Computed values

At the DFT (r2SCAN) level, α-strontium metasilicate (No. 15) (uniaxial strain ε = +1.2% along [010]) shows a calculated energy gap of 5.27 eV.
At the PET-OMAD-S (machine-learned potential) level, TaNbW6 (Cmmm) shows a bulk elastic modulus of 262 GPa.
According to PBEsol+SOC, Cu9CrSc2 (No. 123) (lattice fixed to that of Sc2CrNi9) has a DOS within ~0.4 eV of E_F of 0.674 states/eV per atom, a maximum site-projected spin moment of 3.192 μB and a maximum absolute local orbital moment of 0.016 μB.
According to PET-OMat-S (machine-learned potential), PtHf2Ge (No. 11) (+1% (001) biaxial strain) has a volume of 19.2 Å3/atom.
According to DFT (PBEsol), ZnTa2O6 (P42/mnm) has an elastic stiffness coefficient c13 of 152.0 GPa, an elastic stiffness coefficient c33 of 380.3 GPa, an elastic stiffness coefficient c44 of 78.82 GPa, an isotropic Poisson ratio (VRH) of 0.315, a polycrystalline longitudinal elastic wave velocity v_l of 6.108 km s⁻¹ and a polycrystalline shear wave velocity of 3.173 km s⁻¹.
According to MS-PBEl, Al4Ag2CoTa (No. 123) has a DOS within ~0.2 eV of E_F of 0.351 states/eV per atom, a spin polarisation in the vicinity of the Fermi level of -25.73 % and a maximum site-projected spin moment of 1.590 μB.
According to DFT (PBEsol), B2PSb (No. 160) has an elastic stiffness coefficient c33 of 320.1 GPa, an elastic stiffness coefficient c44 of 96.97 GPa, an isotropic Poisson ratio (VRH) of 0.175, an empirically estimated Vickers hardness of 16.10 GPa, a polycrystalline longitudinal elastic wave velocity v_l of 7.396 km s⁻¹ and a polycrystalline shear wave velocity of 4.641 km s⁻¹.
At the PET-OMat-S (machine-learned potential) level, Al6Zn2HfY3 (No. 160) shows a volume of 19.2 Å3/atom.